First-principles data

| formula | space group | functional | remark | result |
|---|---|---|---|---|
| cubic potassium hexachlorotellurate | - | HSE | - | computed minimum direct band gap 3.42 eV; computed Eg^SOC 3.00 eV; computed lowest direct energy gap with spin–orbit effects 3.31 eV |
| Lu₁₁Y₅O₂₄ | P1, #1 | HSE | - | computed minimum direct band gap 5.42 eV; computed Eg^SOC 5.39 eV; computed lowest direct energy gap with spin–orbit effects 5.39 eV |
| YBSe₃ | P2₁/c, #14 | r²SCAN | - | computed minimum direct band gap 1.93 eV |
| CsYBe₂Cl₈ | R-3, #148 | HSE | - | computed minimum direct band gap 5.45 eV; computed Eg^SOC 5.32 eV |
| TlCoNbSe₃ | P2₁/m, #11 | HSE | - | computed minimum direct band gap 0.93 eV |
| CeYO₂Se | Cm, #8 | HSE | - | computed minimum direct band gap 3.14 eV |
| RbNiIrCl₆ | P312, #149 | HSE | - | computed minimum direct band gap 3.68 eV; computed Eg^SOC 3.41 eV |
| Ag2CuFeF7 | C2/c | r2SCAN+U | - | computed minimum direct band gap 1.77 eV |
| AgPb(CO₃)₂ | C2/c, #15 | HSE | - | computed minimum direct band gap 1.49 eV; computed Eg^SOC 1.34 eV |
| LiNbO3-type nickel titanate | - | GW (G0W0 from r2SCAN) | - | computed minimum direct band gap 3.44 eV; computed Eg^SOC 3.42 eV; quasiparticle residue at the top of the valence band 0.68; spectral weight of the quasiparticle peak at the CBM 0.69 |
| K₂ErSbTe₄ | P2/m, #10 | HSE | 4f levels left out | computed minimum direct band gap 1.80 eV; computed Eg^SOC 1.60 eV; computed lowest direct energy gap with spin–orbit effects 1.62 eV |
| BaPbIn₂Br₆ | R3, #146 | HSE | - | computed minimum direct band gap 2.81 eV; computed Eg^SOC 2.51 eV; computed lowest direct energy gap with spin–orbit effects 2.53 eV |
| FrMo(SO₄)₂ | P-3, #147 | r2SCAN+U | - | computed minimum direct band gap 4.52 eV; computed Eg^SOC 4.28 eV |
| CsCuCdS2 | Cmme | r2SCAN+rVV10 | - | computed minimum direct band gap 2.58 eV |
| TmAcWO6 | P312 | HSE | 4f levels left out | computed minimum direct band gap 4.70 eV; computed Eg^SOC 4.57 eV; computed lowest direct energy gap with spin–orbit effects 4.57 eV |
| La₃Sb₅O₁₂ | I-43m, #217 | r²SCAN | - | computed minimum direct band gap 3.65 eV; computed Eg^SOC 3.64 eV |
| KMoH₂Cl₈ | P-1, #2 | HSE | - | computed minimum direct band gap 1.59 eV |
| NaPb2LaCl8 | P2/m | HSE | - | computed minimum direct band gap 4.57 eV; computed Eg^SOC 3.92 eV; computed lowest direct energy gap with spin–orbit effects 3.92 eV |
| Ba2Ge5N8 | Pmn21 | HSE | - | computed minimum direct band gap 3.39 eV; computed Eg^SOC 3.39 eV |
| Fr₂TlGdF₆ | Fm-3m, #225 | r²SCAN | - | computed minimum direct band gap 5.11 eV; computed Eg^SOC 4.78 eV |
| PbAl₂Ti₂O₈ | P-3, #147 | HSE | - | computed minimum direct band gap 5.71 eV; computed Eg^SOC 5.17 eV; computed lowest direct energy gap with spin–orbit effects 5.25 eV |
| Ba₃As₂P | P-62m, #189 | r2SCAN+rVV10 | - | computed minimum direct band gap 0.72 eV |
| Rb3K2TlCl6 | C2/m | HSE | - | computed minimum direct band gap 5.20 eV; computed Eg^SOC 4.90 eV; computed lowest direct energy gap with spin–orbit effects 4.92 eV |
| AcCoAsO₆ | C2, #5 | HSE | - | computed minimum direct band gap 3.04 eV; computed Eg^SOC 3.03 eV |
| TlAgTcBr₆ | P312, #149 | HSE | - | computed minimum direct band gap 1.84 eV |
| Li₂MnHfO₄ | I-4m2, #119 | HSE | - | computed minimum direct band gap 3.45 eV; computed Eg^SOC 3.44 eV |
| K₃HCl₂ | Immm, #71 | HSE | - | computed minimum direct band gap 5.49 eV; computed Eg^SOC 5.21 eV |
| Tl₃ZrF₇ | R3m, #160 | r²SCAN | - | computed minimum direct band gap 3.88 eV; computed Eg^SOC 3.56 eV |
| Mg₃HfTi₂N₆ | C2/m, #12 | r²SCAN | - | computed minimum direct band gap 1.66 eV; computed Eg^SOC 0.84 eV |
| AcOF | R-3m | r²SCAN | - | computed minimum direct band gap 4.81 eV; computed Eg^SOC 4.32 eV |
| TlPdScCl₆ | P312, #149 | HSE | - | computed minimum direct band gap 2.48 eV |
| WO₂F | Pc, #7 | HSE | - | computed minimum direct band gap 0.31 eV |